Simulation summary

Task: estimate the transition-state theory on rev-vdW-DF2//r2SCAN+rVV10 result for the reaction [C5H7O2]* + Ru(tmm)(CO)3 → [C5H7O2]Ru(tmm)(CO)2* + CO (Ru(tmm)(CO)3 = tricarbonyl(trimethylenemethane)ruthenium) at a full inhibitor layer of acetylacetone (enol) (bound by Hacac → C5H7O2* + ½ H2; 3.4 per nm²) on bare (100) face of TiN (A = 1.78 nm², P = 10 Pa) (remark: not checked against measurements; from a constrained structure, not a true saddle; its electronic state is in doubt; the final products' energy is unknown; with estimated vibrations).
Answer: lg(r_net / s⁻¹) per site, competing pathways excluded, T = 150 °C -61.8, lg(r_net / s⁻¹) per site, competing pathways excluded, T = 250 °C -50.5 and lg(r_net / s⁻¹) per site, competing pathways excluded, T = 350 °C -42.7

Q: What does DFT-r2SCAN give for 3C-SiC (F-43m) with Te on 6.25% of the Si sites (3.0×10²¹ cm⁻³) (periodic array of neutral dopants, at the undoped r2SCAN lattice, no spin-orbit coupling) (remark: the same calculation in HSE06 missed its lab check)?
A: The calculated energy gap change due to doping, between the band edges of host character is -0.139 eV.

Task: estimate the DFT-r2SCAN result for a carbon substitutional on oxygen complexed with a nitrogen substitutional on oxygen in alpha-quartz silicon(IV) oxide (C1 geometry, q = 0).
Answer: bond length r(C–N) in the defect centre 1.472 Å and total spin magnetic moment 1 μB

Task: estimate the DD-PBE0 on HSE06 geometries result for the nitrogen self-interstitial in β-trisilicon tetranitride (charge +2, spin 1/2, about Cs symmetry, nucleus: Si with 4 N at 1.68 to 1.94 Å, 2.48 Å from the atom with the most spin).
Answer: net unpaired spin inside the atomic Voronoi polyhedron 0.031 electrons

Task: estimate the transition-state theory on optB88-vdW//r2SCAN+rVV10 result for the reaction Ge-H* + BuSH → Ge-SBu* + H2 (BuSH = butanethiol) on germanium (100) surface, 2×1 dimer reconstruction, with one hydrogen atom on each dimer atom (A = 1.28 nm², P = 10 Pa) (remark: not checked against measurements).
Answer: decadic logarithm of the rate constant for release of the gaseous product from the surface in s⁻¹ at 250 °C 12.7

Q: What does r2SCAN+rVV10 give for the reaction Ga-O + H2 → Ga-H + H-O of one molecule with one Ga-O bond in amorphous InGaZnO4 (at one 2.13 Å bond picked for a low transition state, with the attacked Ga bonded to 5 O, and the leaving O to 2 Zn, 1 In and 1 Ga at angles of 93°, 121° and 129° to the bond) (remark: this method missed its lab check on reaction energies; a learned potential made the glass; the search is unsure in glasses with a metal; reducing the cations instead may be far more favourable)?
A: The ΔG_rxn (25 °C, each gas at 1 bar) is 1.21 eV, the ΔG_rxn (400 °C, each gas at 1 bar) is 1.71 eV and the ΔG_rxn (900 °C, each gas at 1 bar) is 2.38 eV.

Q: What does ωB97M(2)//PBE0-D3(BJ) give for the gas-phase reaction Ge(NEtMe)2 → Ge(NHMe)(NEtMe) + C2H4 (remark: not checked against measurements)?
A: The reaction enthalpy at 298 K is 71.6 kJ mol⁻¹.

Task: estimate the HSE06 ΔSCF result for a Si atom (bonded to 3 Si at 2.35 to 2.38 Å and 1 Ge at 2.42 Å; 1.9 Å into the Si0.75Ge0.25 from the interface) in a stack of SiO2 on strain-relaxed Si0.75Ge0.25(001) (remark: atoms' shifts narrowly missed their lab check; one small model of the interface; the alloy is an ordered stand-in; the frozen core made Si's shifts 12% too large in test molecules).
Answer: Si 2p core-electron binding energy shift (ΔCEBE), with the Si0.75Ge0.25 interior average set to zero -0.01 eV